First-principles data

HSE06 run on PtAgCu2 (I4/mmm), (100) surface, 6.0 Å film (remark: doubtful) finished: density of states within about 0.2 eV of the Fermi energy = 0.194 states/eV per atom
AM05 run on GeIn2La3(10-10) surface (No. 164), film thickness 4.7 Å finished: density of states within about 0.2 eV of the Fermi energy = 1.419 states/eV per atom